Computed values

| crystal | space group | theory | remark | result |
|---|---|---|---|---|
| Cr3Si contact on Si(111) | - | DFT (r2SCAN) | - | energy per unit interface area 1.51 J/m² |
| 2D heterostructure LaOCl/ZrSe3 | - | r2SCAN+rVV10 | - | binding energy per unit area 12.7 meV/Å^2; interlayer spacing 3.43 angstrom; interface dipole -0.0256 eV |
| Cmce P(010) on I4/mcm TlInTe2(100) | - | r2SCAN+rVV10 with HSE06 band edges | - | band offset VBM(P) − VBM(TlInTe2) 0.699 eV; band offset CBM(P) − CBM(TlInTe2) 0.179 eV |
| P4_2/mnm MnO2(110)/F-43m AlAs(110) interface | - | r2SCAN+rVV10 with HSE06 band edges | - | band offset VBM(MnO2) − VBM(AlAs) -0.644 eV; band offset CBM(MnO2) − CBM(AlAs) -0.849 eV |
| Pm-3m MgAg(100) grown on Pnma NiSi(011) | - | r2SCAN+rVV10 | - | work of separation (WoS) 2.39 J/m²; shortest interfacial contact distance 2.49 angstrom; work function difference (MgAg minus NiSi) -0.506 eV |
| Ibam V6Si5(110) on Fm-3m Pt(111) | - | r2SCAN+rVV10 | - | work of separation (WoS) 5.01 J/m²; shortest interfacial contact distance 2.30 angstrom; work function difference (V6Si5 minus Pt) -0.855 eV |
| KHf2(PO4)3 | R-3c | DFT (r2SCAN) | - | G 53 GPa; modulus of elasticity in tension 141 GPa |
| I4/mcm Pt3Ge(211) grown on Immm Na2PtO2(011) | - | r2SCAN+rVV10 | - | shortest interfacial contact distance 1.92 angstrom; interface dipole 3.41 eV |
| Pmn21 Cu2MgSiS4(010) on I-42m Zr3GeO8(103) | - | r2SCAN+rVV10 with HSE06 band edges | - | band offset VBM(Cu2MgSiS4) − VBM(Zr3GeO8) 2.69 eV; band offset CBM(Cu2MgSiS4) − CBM(Zr3GeO8) 0.0775 eV |
| Hf3Sn on amorphous ZrO2 | - | DFT (r2SCAN) | a learned potential made the glass; this method failed a lab check: effective work function on HfO₂ | WF_eff 3.72 eV |
| Pnma BiF3(101) grown on Fm-3m SrF2(111) | - | r2SCAN+rVV10 | - | work of separation (WoS) 0.846 J/m²; shortest interfacial contact distance 2.31 angstrom; interface dipole 1.12 eV |
| ZrN contact on InGaAs2(001) | - | DFT (r2SCAN) | - | energy per unit interface area 1.40 J/m² |
| Fm-3m HfO2(111) grown on Pmmm KAuO2(011) | - | r2SCAN+rVV10 | - | work of separation (WoS) 0.842 J/m²; shortest interfacial contact distance 2.19 angstrom; interface dipole 1.37 eV |
| Fm-3m BaF2(111) grown on P6_3/mmc Li3P(0001), coincidence cell 2 | - | r2SCAN+rVV10 | - | work of separation (WoS) 0.940 J/m²; shortest interfacial contact distance 1.80 angstrom; interface dipole -0.0101 eV |
| W(110) on CaTiO3(001) (orthorhombic perovskite structure) | - | r2SCAN+rVV10 | this method failed a lab check: a work of adhesion's change between two substrates | interfacial cleavage energy 1.97 J/m²; W_ad (capped at 2γ_metal) 1.97 J/m²; θ_c 120 ° |
| F-43m InSb(110) grown on P31c Si3N4(10-10) | - | r2SCAN+rVV10 | - | work of separation (WoS) 1.39 J/m²; shortest interfacial contact distance 2.08 angstrom; interface dipole -0.158 eV |